Formula; System; Theory; Remark; Most stable charge state for E_F at the valence band maximum of monolayer MoS₂ [e]; Charge state with the lowest formation energy for E_F at the CBM of ML MoS₂ [e]
near-interfacial O_i defect in the a-Al₂O₃/single-layer MoS₂ heterostructure; charge-dependent bonding (+1: 2 Al + 1 O, -2: 3 Al), 5.5 Å within a-Al₂O₃ from interface 1; HSE06+D3(BJ); "one site in one model; shallow levels aren't counted; its depth differs with its charge"; 1; -2
oxygen vacancy with an added nitrogen atom near the interface of amorphous SiO₂ deposited on monolayer MoS₂; 1.8 Å from interface 1 on the amorphous SiO₂ side; HSE06+D3(BJ); "one site in one model; shallow levels aren't counted"; 0.00; -1